PBE predicts that tetragonal ZrHfSi2O8 [I-4m2, no. 119] has a calculated smallest direct gap of 5.218 eV.

MACE-MPA-0 (machine-learned potential) predicts that NaCsClI [P4/mmm] has a volume of 45.4 Å³/atom.